Computed values

| crystal | space group | theory | formation energy [eV per atom] |
|---|---|---|---|
| rhombohedral zirconium cadmium gallium nitride Zr16Cd5Ga5N8 | No. 160 | r²SCAN | -1.12 |